crystal; symmetry; case; method; remark; result
Ba₃NiSb₂O₉; P-3m1; bismuth-for-antimony substitution (Bi_Sb), 1 in every 4 substituted; r2SCAN+rVV10; -; "total spin magnetic moment of the cell 2 μ_B; largest single-site spin moment (m_max) 1.707 μ_B"
V2OF4; P-1; neutral F vacancy (3-fold site), 28-atom cell; PBEsol+U; -; "total spin magnetic moment of the cell 17 μ_B; largest single-site spin moment (m_max) 2.570 μ_B"
sodium aurate; Cmcm; cobalt-for-gold substitution (Co_Au), 1 in every 8 substituted; r2SCAN+rVV10; -; "total spin magnetic moment of the cell 2 μ_B; largest single-site spin moment (m_max) 1.613 μ_B"
Y2I3; C2/m; neutral I vacancy (site 3 of 3), 30-atom cell; r²SCAN; -; "total spin magnetic moment of the cell 1 μ_B; largest single-site spin moment (m_max) 0.166 μ_B"
Rb₃NaMo₂O₈; P-3m1; tantalum-for-molybdenum substitution (Ta_Mo), 1 in every 6 substituted; r²SCAN; -; "total spin magnetic moment of the cell 1 μ_B; largest single-site spin moment (m_max) 0.397 μ_B"
zinc-blende MgSe; F-43m; Rh substituting for Mg, 1 in 27; optPBE-vdW; -; "total spin magnetic moment of the cell 3 μ_B; largest single-site spin moment (m_max) 1.647 μ_B"
AgPbBr3; Pm; neutral Pb vacancy, 35-atom cell; PBEsol; doubtful; "total spin magnetic moment of the cell 0.324 μ_B; largest single-site spin moment (m_max) 0.030 μ_B"
Ga₂AlN₃; Pm; neutral gallium monovacancy (V_Ga) (site 1 of 4), 48-atom simulation cell; r2SCAN+D3(BJ); -; "total spin magnetic moment of the cell 3 μ_B; largest single-site spin moment (m_max) 0.608 μ_B"
Zn₃Se₂Te; P3m1; neutral copper at an interstitial site (Cuᵢ), 24-atom simulation cell; HSE06; doubtful; "total spin magnetic moment of the cell 0.000 μ_B; largest single-site spin moment (m_max) 0.000 μ_B"
HfSnS₂Se₂; C2/m; indium-for-tin substitution (In_Sn) (next to 4 S and 2 Se), 1 in every 4 substituted; vdW-DF-cx; doubtful: the moment doesn't fit the electron count, so bands are partly filled on this k-mesh; "total spin magnetic moment of the cell 0.781 μ_B; largest single-site spin moment (m_max) 0.129 μ_B"
langasite Ba₃Fe₃Si₂NbO₁₄; -; gallium-for-silicon substitution (Ga_Si), 1 in every 4 substituted; r²SCAN; not the ground state; "total spin magnetic moment of the cell 29 μ_B; largest single-site spin moment (m_max) 3.858 μ_B"
titanite-type CaGe₂O₅; C2/c; phosphorus-for-oxygen substitution (P_O) (site 1 of 3), 1 in every 20 substituted; r²SCAN; -; "total spin magnetic moment of the cell 1 μ_B; largest single-site spin moment (m_max) 0.462 μ_B"
Ag₂BiO₃; Pnn2; zinc-for-silver substitution (Zn_Ag) (3-fold site), 1 in every 8 substituted; r²SCAN; -; "total spin magnetic moment of the cell 1 μ_B; largest single-site spin moment (m_max) 0.172 μ_B"
half-Heusler TiPtGe; F-43m; Cr substituting for Ti, 1 in 8; PBEsol; -; "total spin magnetic moment of the cell 2 μ_B; largest single-site spin moment (m_max) 2.289 μ_B"
MgGaAlO4; C2/m; Sn substituting for Ga, 1 in 6; r²SCAN; doubtful: the moment doesn't fit the electron count, so bands are partly filled on this k-mesh; "total spin magnetic moment of the cell 0.778 μ_B; largest single-site spin moment (m_max) 0.155 μ_B"
Pd₂GeO₆; -; nitrogen-for-oxygen substitution (N_O) (next to 2 Ge and 1 Pd) in a sheet, 1 in every 30 substituted; PBEsol; -; "total spin magnetic moment of the cell 1 μ_B; largest single-site spin moment (m_max) 0.560 μ_B"
Ba2UCu2Se5; C2/m; P substituting for Se (site 3 of 3), 1 in 15; r²SCAN; -; "total spin magnetic moment of the cell 5 μ_B; largest single-site spin moment (m_max) 2.050 μ_B"
hexagonal perovskite Ba₅Nb₄O₁₅; -; lithium-for-niobium substitution (Li_Nb) (3-fold site), 1 in every 4 substituted; PBEsol; -; "total spin magnetic moment of the cell 2 μ_B; largest single-site spin moment (m_max) 0.579 μ_B"
barium tetrafluorobromate; I-4; neutral bromine monovacancy (V_Br), 44-atom simulation cell; r²SCAN; -; "total spin magnetic moment of the cell 3 μ_B; largest single-site spin moment (m_max) 0.604 μ_B"
SrZrP2O8; P-1; Y substituting for Zr, 1 in 4; PBEsol; -; "total spin magnetic moment of the cell 0.994 μ_B; largest single-site spin moment (m_max) 0.124 μ_B"
Ac₂NOCl; P3m1; neutral nitrogen monovacancy (V_N), 30-atom simulation cell; GAM; -; "total spin magnetic moment of the cell 1 μ_B; largest single-site spin moment (m_max) 0.051 μ_B"
MnCl2Br2; P-1; neutral H interstitial, 30-atom cell; LDA; -; "total spin magnetic moment of the cell 19 μ_B; largest single-site spin moment (m_max) 3.896 μ_B"
lead zirconium oxide; P2₁/c; nitrogen-for-oxygen substitution (N_O) (next to 3 Zr), 1 in every 24 substituted; r²SCAN; -; "total spin magnetic moment of the cell 1 μ_B; largest single-site spin moment (m_max) 0.679 μ_B"
thortveitite-type Sc2Ge2O7; C2/m; Li substituting for Ge, 12.5% Li; AM05; -; "total spin magnetic moment of the cell 3 μ_B; largest single-site spin moment (m_max) 0.642 μ_B"
gamma-tellurium dioxide; -; bromine-for-oxygen substitution (Br_O) (next to 1 Te), 1 in every 16 substituted; r²SCAN; -; "total spin magnetic moment of the cell 1 μ_B; largest single-site spin moment (m_max) 0.387 μ_B"
Mg₄Zn₃O₇; R3; silver-for-zinc substitution (Ag_Zn), 1 in every 6 substituted; LDA; -; "total spin magnetic moment of the cell 1 μ_B; largest single-site spin moment (m_max) 0.393 μ_B"
GeS2; P42/nmc; Fe substituting for Ge, 1 in 8; rVV10; -; "total spin magnetic moment of the cell 2 μ_B; largest single-site spin moment (m_max) 1.460 μ_B"
alpha-GeTe; R3m; V substituting for Ge, 1 in 16; LDA; -; "total spin magnetic moment of the cell 3 μ_B; largest single-site spin moment (m_max) 2.397 μ_B"
Y₂MnZrS₆; R3; neutral zirconium-on-yttrium antisite defect (Zr_Y) (site 2 of 2), 30-atom simulation cell; LDA; -; "total spin magnetic moment of the cell 14 μ_B; largest single-site spin moment (m_max) 4.390 μ_B"
tetragonal SrTiO3; I4/mcm; Si substituting for O (4-fold site), 1 in 24; PBEsol+SOC; -; "total spin magnetic moment of the cell 2 μ_B; largest single-site spin moment (m_max) 0.453 μ_B; maximum magnitude of the site-projected orbital moment 0.001 μ_B"
Ba₂ZrPdO₆; Fm-3m; neutral zirconium monovacancy (V_Zr), 40-atom simulation cell; vdW-DF2; -; "total spin magnetic moment of the cell 4 μ_B; largest single-site spin moment (m_max) 0.444 μ_B"
ScSbNi₂O₆; R3; zinc-for-nickel substitution (Zn_Ni) (site 2 of 2), 1 in every 8 substituted; r²SCAN; -; "total spin magnetic moment of the cell 2 μ_B; largest single-site spin moment (m_max) 1.629 μ_B"